Simulation summary

At the MACE-MPA-0 (machine-learned potential) level, Ag3 Br2 I1 in P-3m1, trigonal shows a G_VRH of 8.60 GPa, a Hill-averaged Young's modulus of 24.01 GPa, a C11 of 50.78 GPa, a C12 of 33.24 GPa, a C13 of 32.76 GPa and a C33 of 48.45 GPa.

According to PET-OMat-S (machine-learned potential), TaNbTiSi6 in P2 has a G_VRH of 120.1 GPa and a Hill-averaged Young's modulus of 289.7 GPa.

According to MACE-MPA-0 (machine-learned potential), GaIn3As3Sb in Pmm2 has a G_VRH of 20.85 GPa, a Hill-averaged Young's modulus of 54.85 GPa, an isotropic Poisson ratio (VRH) of 0.315, a hardness (Vickers, empirical estimate) of 3.148 GPa, an aggregate compressional wave velocity VP of 3.817 km s⁻¹ and a transverse elastic wave velocity in the polycrystal of 1.982 km s⁻¹.

At the SevenNet-0 (machine-learned potential) level, NbOSe in Cmmm shows a G_VRH of 45.67 GPa and a Hill-averaged Young's modulus of 122.4 GPa.

At the MACE-MPA-0 (machine-learned potential) level, Ge1 O7 Sn1 Y2 in Cm, monoclinic shows a G_VRH of 34.73 GPa, a Hill-averaged Young's modulus of 92.94 GPa, an isotropic Poisson ratio (VRH) of 0.338, an aggregate compressional wave velocity VP of 5.480 km s⁻¹, a transverse elastic wave velocity in the polycrystal of 2.710 km s⁻¹ and a θD from elastic constants of 364.3 K.

At the PET-OMat-S (machine-learned potential) level, B1 barium monoselenide (at 0.5 GPa) shows a G_VRH of 21.19 GPa, a Hill-averaged Young's modulus of 53.44 GPa, a C11 of 83.92 GPa, a C12 of 13.97 GPa and a C44 of 14.97 GPa.

When MgO (periclase, Fm-3m) is measured, the shear modulus is 131 GPa (298 K, isotropic aggregate (VRH)). When unstrained MgO (Fm-3m) is measured, the Young's modulus is 310 GPa (ceramic, typical value). At the SevenNet-l3i5 (machine-learned potential) level, MgO in P63mc (on the lattice of ZnO) shows a G_VRH of 47.52 GPa, a Hill-averaged Young's modulus of 124.9 GPa, a C11 of 181.6 GPa, a C12 of 92.52 GPa, a C13 of 66.37 GPa and a C33 of 195.6 GPa.

According to DFT-LDA, Si1 Sn1 in P63mc, hexagonal has a G_VRH of 39.60 GPa, a Hill-averaged Young's modulus of 98.93 GPa, a C11 of 124.1 GPa, a C12 of 40.88 GPa, a C13 of 29.40 GPa and a C33 of 143.8 GPa.

At the GGA-PBEsol level, Ca1 Mn2 O6 Sr1 in Fm-3m, cubic (remark: not the ground state) shows a G_VRH of 110.3 GPa, a Hill-averaged Young's modulus of 277.5 GPa, a C11 of 334.8 GPa, a C12 of 118.8 GPa, a C44 of 111.9 GPa and a largest atomic spin magnetic moment of 2.573 μ_B.

At the PET-OMat-S (machine-learned potential) level, Co3Cu3Sb2 in P4mm shows a G_VRH of 50.27 GPa, a Hill-averaged Young's modulus of 132.9 GPa, a C11 of 186.1 GPa, a C12 of 95.15 GPa, a C13 of 93.05 GPa and a C33 of 181.5 GPa.

At the PET-MAD-S 1.6 (machine-learned potential) level, Hg4 Se3 Te1 in Pmm2, orthorhombic shows a G_VRH of 12.10 GPa, a Hill-averaged Young's modulus of 33.21 GPa, an isotropic Poisson ratio (VRH) of 0.373, an aggregate compressional wave velocity VP of 2.769 km s⁻¹, a transverse elastic wave velocity in the polycrystal of 1.248 km s⁻¹ and a θD from elastic constants of 133.1 K.

At the MACE-MPA-0 (machine-learned potential) level, B1 cadmium(II) oxide shows a G_VRH of 42.13 GPa, a Hill-averaged Young's modulus of 113.4 GPa, a C11 of 179.0 GPa, a C12 of 94.87 GPa, a C44 of 42.18 GPa and an isotropic Poisson ratio (VRH) of 0.346.